Computed values

formula  symmetry  method  result
orthorhombic La₂Pd₅Ga₃  Ibam, #72  r2SCAN  interband contribution to ε_2 at 3 eV 10; interband contribution to ε_2 at 5 eV 6.7
tetragonal HfTiPd  I4mm, #107  r2SCAN  ω_p 4.53 eV; square root of the mean-square Fermi velocity 4.90 ×10⁵ m/s; resistivity–mean free path product (ρλ) 12.0 ×10⁻¹⁶ Ω m²; minimum plasma frequency 4.13 eV; ω_p,max 4.72 eV; ρ × λ (best axis) 11.2 ×10⁻¹⁶ Ω m²